Q: What does r²SCAN give for Co2Pt3Ni2 (I4mm) (+2.4% uniaxial strain along [110]) (remark: doubtful: the cells may be in different spin or electronic states, so their differences needn't come from the stated change)?
A: The N(E) within ~0.2 eV of EF is 0.932 states/eV per atom, the spin polarization near the Fermi level is -63.88 %, the maximum atom-resolved spin moment is 2.206 μ_B, the E_strained − E_unstrained is 4.381 meV/atom and the uniaxial stress (+ tensile, − compressive) is 3.613 GPa.

Q: What does TASK give for rock-salt scandium monoselenide (biaxially strained by -4.5% in the (111) plane, cell otherwise fixed)?
A: The N(E) within ~0.2 eV of EF is 0.507 states/eV per atom and the mean magnitude of the group velocity on the Fermi surface is 7.436 10⁵ m/s.